* Cd3Zn2Se2Te3 [R3m], +1.5% biaxial strain in the (0001) plane: r2SCAN+D3(BJ) theoretical minimum direct energy gap 0.891 eV
* RbBC [P6₃/mmc]: r2SCAN meta-GGA density ρ 4.653 g/cm3, mean nearest-neighbour distance 2.101 Å, a-axis lattice constant 2.926 Å, unit-cell parameter c 10.43 Å, mean bond length between the Rb site and its 18 nearest neighbours 3.046 Å
* Rh3Pt [Pm-3m]: TM formation energy 0.0 eV/atom
* W2GaC [Cm]: HSEsol atomic volume 13 Å^3/atom
* Ba₂MgCu [R3m]: HSE06 hybrid DFT (remark: doubtful: it includes the strain energy of another functional's geometry) formation energy 0.0 eV/atom
* NbCu₂Al [P4mm]: MACE-MPA-0 (machine-learned potential) bulk modulus K 154 GPa
* YNi4Sn [Cmmm]: vdW-DF3-opt1 electronic density of states near the Fermi level (within about 0.2 eV) 0.764 states/eV per atom
* CaCo₂SiSb [I4mm], +1.2% biaxial strain in the (001) plane: r2SCAN meta-GGA a-axis lattice constant 4.023 Å, unit-cell parameter c 10.63 Å, density ρ 5.942 g/cm3, mean nearest-neighbour distance 2.469 Å, minimum first-shell distance around Sb 2.488 Å, d_max from Sb to its first coordination shell 2.488 Å
* B2 cobalt monoaluminide [Pm3̄m], +3% biaxial strain in the (111) plane, other dimensions held: r2SCAN meta-GGA electronic density of states near the Fermi level (within about 0.2 eV) 0.465 states/eV per atom, mean Fermi speed 2.853 10⁵ m/s, strain energy 29.43 meV per atom, average of the two in-plane principal stresses (tension taken as positive) 13.00 GPa
* ordered Cd₀.₅Hg₀.₅S [P3m1], +2.4% biaxial strain in the (0001) plane: DFT (PBEsol) strain energy 8.160 meV per atom, average of the two in-plane principal stresses (tension taken as positive) 2.244 GPa
* ZnInAlS₄ [I4̄], +3% biaxial strain in the (100) plane: r2SCAN meta-GGA (remark: without LO-TO splitting) ω_max(Γ) 432 cm-1
* α-elemental tin [Fd3̄m], -0.5% biaxial strain in the (110) plane: GFN1-xTB (tight binding) softest optical mode frequency at q = 0 (negative if unstable) 214.6 cm-1